compound  symmetry  system  theory  remark  frequency of resonant phonon scattering [THz]
zinc-blende GaAs  F-43m  interstitial Al, charge +1  r2SCAN + T-matrix  not checked against measurements; the defect's scattering is probably a little low; a weak resonance can come from the cell's size  3.7
silicon  -  N_Si defect, charge state +1  PBEsol (partly with r2SCAN force constants) + T-matrix  not checked against measurements  6.4
4H-SiC  P63mc  Mn on Si's site, 4H polytype, quasi-cubic (k) Si site, charge -2, 5 unpaired electrons  r2SCAN + T-matrix  not checked against measurements; the defect's scattering is probably a little low; a weak resonance can come from the cell's size; leaves out scattering by the defect's spin or reorientation  5.6
gallium nitride  -  B_i defect, charge state +3  HSE06 (partly with r2SCAN force constants) + T-matrix  not checked against measurements; the defect's scattering is probably a little low; a weak resonance can come from the cell's size; from a small supercell, whose images affect the defect strongly  2.2
indium gallium zinc oxide  No. 160  P_O defect, ordered model, O site coordinated by 3 Ga and 1 Zn, charge state -1  HSE06 (partly with r2SCAN force constants) + T-matrix  not checked against measurements; the defect's scattering is probably a little low; a weak resonance can come from the cell's size; the real, disordered material conducts heat much less well  1.8
C  Fd-3m  interstitial Si, charge -1, 1 unpaired electron  PBEsol (partly with r2SCAN force constants) + T-matrix  not checked against measurements; leaves out scattering by the defect's spin or reorientation; from a small supercell, whose images affect the defect strongly  6.4
zinc oxide  -  As_O defect, charge state -1  PBEsol (partly with r2SCAN force constants) + T-matrix  not checked against measurements; the defect's scattering is probably a little low; a weak resonance can come from the cell's size  1.8
BN  F-43m  Mg on B's site, charge +1, 2 unpaired electrons  PBEsol (partly with r2SCAN force constants) + T-matrix  not checked against measurements; the defect's scattering is probably a little low; a weak resonance can come from the cell's size; leaves out scattering by the defect's spin or reorientation; rough, as its spin state depends on the k-points  8.3
zincblende GeSi  -  Sn_Ge defect, ordered approximant, zero net defect charge  PBEsol (partly with r2SCAN force constants) + T-matrix  not checked against measurements; the real, disordered material conducts heat much less well  2.2